Hf1 O6 Pb2 Sn1 (space group No. 123); HSE; computed minimum vertical band gap: 3.600 eV